DFT results

| compound | symmetry | case | theory | remark | result |
|---|---|---|---|---|---|
| Ba3Rh4Ge16 | I4/mmm | r2SCAN-optimized geometry | r2SCAN + spin-orbit coupling + Boltzmann transport with a constant mean free path | the same calculation in r2SCAN missed its lab check | apparent carrier density from the size of the mean Hall coefficient at 295 K 4.91 ×10²² cm⁻³; Hall mobility at 295 K per nm of mean free path 0.542 cm²/(V s) |
| gas-phase dissociation GaH(NMe3) → Ga(NMe3) + H | - | - | r2SCAN-D4//ωB97X-D3(BJ) | not checked against measurements | bond dissociation energy at 0 K 2.82 eV |
| rutile SnO2 | - | substitutional Mg impurity at the Sn site (Mg_{Sn}), charge +1, spin 3/2, about Cs symmetry, nucleus: Mg with 6 O at 1.96 to 2.22 Å, part of the defect, 2.18 Å from the atom with the most spin | DD-PBE0 on HSE06 geometries | a lower, rearranged state exists; the ground state is unsure; the isotropic part lacks core polarization | isotropic ²⁵Mg hyperfine coupling a 1.60 MHz; axial ²⁵Mg hyperfine coupling b (A∥ = a + 2b) 0.04 MHz |
| aqueous Ga-O scission with H2O2 as the etching species (no O-O cleavage, Ga(OH)2(H2O)-OGa(OH)2(H2O) cluster for Ga2O3) | - | 3 additional explicit water molecules, 1 M etchant, pathway in which the metal first binds the incoming group | ωB97M-V/C-PCM//B3LYP-D4 | this method missed its lab check; the change with temperature is unreliable; the metal has fewer neighbors than in many solids, so may react far more easily than its film; the metal may hold too few waters; ωB97M-V's barriers on metals are below measured ones; forms with a further bridge, which can be much lower, were left out | log10 of the Eyring rate per bond in s⁻¹ (80 °C, 1 mol/L of etchant) 7.6 |
| amorphous Si3N4 with 4.3 NH2 and 4.3 NH per nm² | - | reaction N-H* + MoO2Cl2 → N-MoO2Cl* + HCl at a full inhibitor layer of dichlorodimethylsilane (bound by SiMe2Cl2 + H* → SiC2H6Cl* + HCl; 2.6 per nm²), 1.16 nm² cell, gas at 10 Pa | transition-state theory on r2SCAN+rVV10 | not checked against measurements; its edge-sharing tetrahedra may be unusually reactive; one patch of a glass that a learned potential made; the slab has a lower form; with estimated vibrations | Arrhenius activation energy of the reaction from the adsorbed state (400 °C) 1.27 eV; log10 of the prefactor of the reaction from the adsorbed state in s⁻¹ (400 °C) 13.2; log10 of the rate constant of the reaction from the adsorbed state in s⁻¹ (400 °C) 3.7; log10 of the reverse rate constant in s⁻¹ (400 °C) 10.1; log10 of the reaction probability per collision (400 °C) -9.1 |
| second intermediate in the aqueous cleavage of the Si-Si bond of Si(OSiH3)(SiH3)2-SiH3 (a cluster model of silicon under its native oxide) by OH⁻ | - | 3 further explicit waters, etchant at 1 mol/L, associative path; at this point: with the bond broken and a new group on the center | ωB97M-V/SMD//B3LYP-D4 | - | intrinsic atomic orbital charge on the central Si 1.03 e; intrinsic atomic orbital charge on the leaving Si -0.23 e |
| bare Mo(110) | - | reaction Ru(dmpd)2 → C14H21Ru* + H* (by C-H scission; Ru(dmpd)2 = bis(2,4-dimethylpentadienyl)ruthenium), 1.12 nm² cell | RPBE//r2SCAN+rVV10 | r2SCAN+rVV10 missed its lab check on barriers; the adsorbed molecule has a nearly broken bond | activation barrier (from the adsorbed state) 0.29 eV |
| Si(111), with one H on each top Si atom | - | band of the umbrella of CH3 bonded to N (mixed with the antisymmetric deformation of CH3 bonded to N; 3 modes per cell) at the reacting site after the step Si-H* + Hf(NEtMe)4 → Si-Hf(NEtMe)3* + HNEtMe, 1.2 nm² cell | r2SCAN+rVV10 | not checked against measurements; this method's intensities are noisy on Si and Ge, and weak ones by twofold or more; the product may have lower forms | infrared intensity (per cell, field normal to the surface) 0.4 km/mol |
| a-SiO2 with chemisorbed Ru(CO)3(tmm·H) (OH: 4.1 nm⁻², bound through O, formed from Ru(tmm)(CO)3 + O-H*) | - | reaction Ru(CO)3(tmm·H)* + H2 → RuH(CO)3* + tmm·H2, 1.45 nm² surface unit cell, gas-phase pressure of 10 Pa | transition-state theory on ωB97M-V//r2SCAN+rVV10 | not checked against measurements; one patch of a glass that a learned potential made; the slab has a lower form | Arrhenius activation energy of the reaction from the adsorbed state (250 °C) 1.21 eV; log10 of the rate constant of the reaction from the adsorbed state in s⁻¹ (250 °C) 0.3; log10 of the reverse rate constant in s⁻¹ (250 °C) 4.6; Arrhenius activation energy of desorption of the gaseous product (250 °C) 0.41 eV; log10 of the rate constant of desorption of the gaseous product in s⁻¹ (250 °C) 12.0; log10 of the reaction probability per collision (250 °C) -12.8 |
| gas-phase dissociative electron attachment e⁻ + SiH3(NMe2) → SiH3 + NMe2⁻ | - | - | PBE0-D3(BJ)//ωB97X-D3(BJ) | not checked against measurements | thermochemical threshold energy at 0 K 3.20 eV |
| reaction Ir(CH3C(O)CC(CH3)O)(acac)2* → Ir(acac)2* + CH3C(O)CC(CH3)O* on Ir(111) | - | acac: acetylacetonate | rev-vdW-DF2 | this method puts whole depositions too far uphill | reaction energy (each species adsorbed separately) -0.49 eV |
| NH2/Si0.5Ge0.5(100) adsorption system, clean p(2×2) substrate with buckled dimers | - | adsorbed without dissociation, 0.82/nm² | r2SCAN+rVV10 | one random arrangement of the alloy | shortest bond from adsorbate N to surface Si 1.72 Å; largest change in N-H bond length on adsorption -0.017 Å |